DFT (PBEsol) predicts that YBiNb₂O₈ (space group I4̄) has a mean atomic volume of 12.7 Å3/atom.
r2SCAN meta-GGA gives the (112̄0) SrGaSiH surface (space group P3m1) (thickness t = 4.2 Å) a surface energy of 0.86 J/m².
HSE06 hybrid DFT predicts that the (010) Cs₂BeO₂ surface (space group C2/m) (thickness t = 8.8 Å) has a theoretical Eg (direct) of 2.895 eV.
DFT (PBEsol) gives the (101̄0) Sc₂Mn₃Ge surface (space group P6₃/mmc) (thickness t = 8.5 Å) a mean nearest-neighbor separation of 2.426 Å, a film thickness measured between the outermost atomic centers of 7.201 Å and a minimum atomic pair distance r_min of 2.013 Å.
HSE06 hybrid DFT gives the (11-20) surface of Li3AcBi2 (space group P-3m1) (7.1 Å film) an electron affinity of 3.33 eV.
HISS+SOC gives the (112̄0) BaCu₂Se₂ surface (space group P3̄m1) (thickness t = 8.3 Å) an ionization energy of 4.26 eV.
AM05 predicts that the (010) Cd₃Zn₂S₃Te₂ surface (space group Cm) (thickness t = 4.2 Å) (remark: doubtful: it includes the strain energy of another functional's geometry) has a surface energy of 0.26 J/m².
PBEsol+DMFT predicts that a neutral La antisite on the Ba site in Ba₂LaCo₂TaO₈ (space group P4/mmm) (supercell of 28 atoms) has a max. long-lived d moment (PM state) of 2.864 μB and a largest instantaneous d-electron local moment of 2.905 μB.
r2SCAN meta-GGA predicts that Ti₄RhPd (space group P4/mmm) has a mean atomic volume of 15.6 Å3/atom.
r2SCAN+D4 predicts that BiInSb2Se6 (space group Cm) (remark: doubtful) has a harmonic mean of the directional hole effective masses of 0.603 m_e.
rev-vdW-DF2 gives a 2D slab of Ga₂Te₅ (space group Cmc2₁) (2 layers thick) (remark: doubtful) an electron affinity of 4.31 eV.
HSE06 hybrid DFT predicts that Te substituting for S (next to 1 Cd and 3 Hg) in MgCdHg6S8 (space group P-42m) (1 in 16) has a theoretical largest eigenvalue gap in the neighborhood of the Fermi level of 0.879 eV and a theoretical occupied-unoccupied gap of 0.879 eV.
r2SCAN meta-GGA predicts that VMoPt₁₂Pd₂ (space group I4/mmm) has a theoretical bandgap energy of 0.00 eV.
r2SCAN meta-GGA predicts that Hf at the Zr position (14-fold site) in Zr₅Al₂Sn (space group Fmmm) (site fraction 1/20) has a N(E) within ~0.4 eV of EF of 1.099 states/eV per atom.
HSE06 hybrid DFT predicts that a neutral Co-site vacancy (14-fold site) in RuCo₂Ni₃Al₆ (space group I4mm) (24-site supercell, all Δμ = 0 relative to the elemental phases) (remark: doubtful: it includes the strain energy of another functional's geometry) has a defect formation enthalpy ΔHf of 1.15 eV.
N12 gives the (112̄0) Ti₄AlSiC₂ surface (space group P6̄m2) (thickness t = 6.1 Å) a N(E) within ~0.2 eV of EF of 0.695 states/eV per atom.
HSE06+D3 gives La4PbGeI4 (space group C2/m) an average distance d_avg from Pb to the 6 nearest atoms of 3.199 Å and an average distance d_avg from Ge to the 6 nearest atoms of 3.108 Å.
HSE06 hybrid DFT predicts that the (112̄0) RuCo₂PtAl₄ surface (space group R3̄m) (thickness t = 4.1 Å) (remark: doubtful: it includes the strain energy of another functional's geometry) has a surface energy of 1.72 J/m².
DSH predicts that Ti at the Mo position in alpha-MoTe₂ (site fraction 1/8) has a theoretical largest eigenvalue gap in the neighborhood of the Fermi level of 0.666 eV. Experiment gives undoped MoTe2 (2H, P63/mmc) a band gap of 1.0 eV (indirect, bulk).
HSE06 hybrid DFT predicts that the (110) Pd₂Au₃CuSn₆ surface (space group C2/m) (thickness t = 12.3 Å) has a work function Φ of 4.40 eV.
HSE06 hybrid DFT predicts that the (112̄0) Co₅Cu surface (space group P6̄m2) (thickness t = 7.4 Å) has a theoretical bandgap energy of 0.00 eV.
HSE06 hybrid DFT gives the (010) RbSb surface (space group P2₁/c) (thickness t = 7.2 Å) an ionization energy of 3.04 eV.
HSE12s gives the (110) Au₂AgZn surface (space group P4/mmm) (thickness t = 8.3 Å) a theoretical bandgap energy of 0.00 eV.
HSE06+D3(BJ) predicts that SnGe₃S₄Se₄ (space group P222) has a theoretical bandgap energy of 2.26 eV.
r2SCAN meta-GGA predicts that Sc at the Ti position (site 1 of 3) in Ti₅Ge (space group C2/m) (site fraction 1/30) has a N(E) within ~0.4 eV of EF of 1.127 states/eV per atom.
DFT (PBEsol) predicts that Mo substituting for Ti in L12 TiAl3 (space group Pm-3m) (1 in 8) has a N(E) within ~0.4 eV of EF of 0.594 states/eV per atom.
PET-OMat-S (machine-learned potential) gives CaMg2Al2N4 (space group Cm) a bulk elastic modulus of 126 GPa.
r2SCAN+SOC predicts that the (101) surface of BaRh2B2 (space group I4/mmm) (11.0 Å film) (remark: doubtful: it includes the strain energy of another functional's geometry) has a surface energy of 1.49 J/m².
DFT-LDA gives CaZn2Ga3 (space group P6/mmm) a N(E) within ~0.4 eV of EF of 0.335 states/eV per atom.
optB88-vdW predicts that Br at the Se position (site 1 of 4) in TiZr₂TaSe₈ (space group C2/m) (site fraction 1/16) has a N(E) within ~0.4 eV of EF of 0.361 states/eV per atom.
r2SCAN+SOC gives a neutral Sc-on-Hf antisite in Sc2HfRu3 (space group P4/mmm) (24-atom cell) a N(E) within ~0.4 eV of EF of 0.727 states/eV per atom.
r2SCAN meta-GGA gives the (101̄1) Fe₃Ge₂ surface (space group R3̄m) (thickness t = 4.2 Å) (remark: doubtful) a work function Φ of 4.49 eV.